Within SevenNet-l3i5 (machine-learned potential), Ba1 La1 S5 Ti2 [P4/mmm] is found to have a volume of 23 Å³/atom. Within HSE06, ordered Mg0.5Cd0.5Se [Amm2] ((100) in-plane biaxial strain of +0.5%) is found to have a volume of 29 Å³/atom.